Simulation summary

crystal  system  theory  remark  result
an adlayer of NO on Al-terminated D023-ZrAl3(110)  1.47 nm² cell  RPBE//rev-vdW-DF2  not checked against measurements; the surface itself rearranges; at best metastable in rev-vdW-DF2  mean energy of adsorption per adsorbed species at 4.1 nm⁻² (more negative = stronger binding, zero = unbound) -2.07 eV; mean energy of adsorption per adsorbed species at 5.4 nm⁻² (more negative = stronger binding, zero = unbound) -1.94 eV; mean energy of adsorption per adsorbed species at 7.5 nm⁻² (more negative = stronger binding, zero = unbound) -1.80 eV
NH3/NiAl(100) adlayer system with Al termination  1.0 nm² cell  optB88-vdW//rev-vdW-DF2  not checked against measurements  mean energy of adsorption per adsorbed species at 1.0 nm⁻² (more negative = stronger binding, zero = unbound) -1.30 eV; mean energy of adsorption per adsorbed species at 2.0 nm⁻² (more negative = stronger binding, zero = unbound) -1.27 eV; mean energy of adsorption per adsorbed species at 3.0 nm⁻² (more negative = stronger binding, zero = unbound) -1.23 eV; mean energy of adsorption per adsorbed species at 4.0 nm⁻² (more negative = stronger binding, zero = unbound) -1.18 eV; mean energy of adsorption per adsorbed species at 5.0 nm⁻² (more negative = stronger binding, zero = unbound) -1.06 eV; mean energy of adsorption per adsorbed species at 6.0 nm⁻² (more negative = stronger binding, zero = unbound) -0.99 eV
AlF adsorbed on Ir(100)  1.19 nm² cell  RPBE//rev-vdW-DF2  not checked against measurements  mean energy of adsorption per adsorbed species at 0.8 nm⁻² (more negative = stronger binding, zero = unbound) -3.65 eV; mean energy of adsorption per adsorbed species at 3.4 nm⁻² (more negative = stronger binding, zero = unbound) -3.75 eV; mean energy of adsorption per adsorbed species at 6.7 nm⁻² (more negative = stronger binding, zero = unbound) -3.76 eV; mean energy of adsorption per adsorbed species at 8.4 nm⁻² (more negative = stronger binding, zero = unbound) -3.68 eV; mean energy of adsorption per adsorbed species at 10.1 nm⁻² (more negative = stronger binding, zero = unbound) -3.56 eV; mean energy of adsorption per adsorbed species at 11.8 nm⁻² (more negative = stronger binding, zero = unbound) -3.38 eV